{"formula": "ZrWS2Se2", "sg": "P3m1", "xc": "DFT (r2SCAN)", "remark": "doubtful: it includes the strain energy of another functional's geometry", "heat of formation [eV per atom]": -1.0}
{"formula": "Mg3Y3AgSi2", "sg": "P-62m", "xc": "rSCAN", "remark": "doubtful: it includes the strain energy of another functional's geometry", "heat of formation [eV per atom]": -0.6}
{"formula": "PdLaSi", "sg": "P-6m2", "xc": "PET-MAD-S 1.6 (machine-learned potential)", "heat of formation [eV per atom]": -1.0}
{"formula": "Ga4AlN5", "sg": "Imm2", "xc": "PET-OMat-S (machine-learned potential)", "heat of formation [eV per atom]": -0.7}
{"formula": "NiPdMg2", "sg": "P4/mmm", "xc": "hybrid DFT (HSE06)", "remark": "doubtful: it includes the strain energy of another functional's geometry", "heat of formation [eV per atom]": -0.5}
{"formula": "IrLaCa2Sr", "sg": "P4/mmm", "xc": "PET-OMat-S (machine-learned potential)", "heat of formation [eV per atom]": -0.3}
{"formula": "V3Ta2Ge", "sg": "R-3m", "xc": "DFT (r2SCAN)", "heat of formation [eV per atom]": -0.3}
{"formula": "SnAu2BaS2Se2", "sg": "C2", "xc": "hybrid DFT (HSE06)", "heat of formation [eV per atom]": -0.8}
{"formula": "SbInS3", "sg": "R3c", "xc": "DFT (PBEsol)", "heat of formation [eV per atom]": -0.4}
{"formula": "Cu2YLaGe2", "sg": "P-3m1", "xc": "DFT (r2SCAN)", "heat of formation [eV per atom]": -0.8}
{"formula": "Zn2HgCdTe3Se", "sg": "Cm", "xc": "DFT (r2SCAN)", "heat of formation [eV per atom]": -0.5}
{"formula": "Bi2Sb2S2TeSe3", "sg": "Cm", "xc": "HSE06+D3(BJ)", "heat of formation [eV per atom]": -0.3}
{"formula": "AgMgBa", "sg": "P-6m2", "xc": "PET-OMAD-S (machine-learned potential)", "heat of formation [eV per atom]": -0.1}
{"formula": "PdKRbC2", "sg": "P3m1", "xc": "DFT (LDA)", "heat of formation [eV per atom]": 0.1}
{"formula": "GaAl3Co6Sr2", "sg": "P-6m2", "xc": "DFT (PBEsol)", "heat of formation [eV per atom]": -0.1}
{"formula": "CuPt2LaSi2", "sg": "P-3m1", "xc": "DFT (r2SCAN)", "heat of formation [eV per atom]": -0.9}